Simulation summary

orthorhombic Pca2_1 HfO2 with La and Sc on 6.25% and 6.25% of the cation sites and compensating V_O on 3.12% of the O sites, stress-free, one quasi-random Hf28La2Sc2O62 cell, single domain, axis 1 the long one and 3 along the polarization as counted from fluorite by r2SCAN+rVV10 => clamped-ion piezoelectric constant e33 0.53 C/m², e33 − e33^(0), with e33^(0) the clamped-ion term -2.02 C/m², clamped-ion component C33 of the elastic tensor 428 GPa
polar Pca2₁ ZrO2 containing Ga on 12.5% of cation sites together with compensating O-site vacancies on 3.12% of O sites, (001) film at 0% biaxial strain, one quasi-random Zr28Ga4O62 cell, single domain, axis 1 the long one and 3 along the polarization as counted from fluorite by r2SCAN+rVV10 (remark: the polar phase is strongly distorted) => clamped-ion piezoelectric constant e33 0.40 C/m², e33 − e33^(0), with e33^(0) the clamped-ion term -1.62 C/m², clamped-ion component C33 of the elastic tensor 431 GPa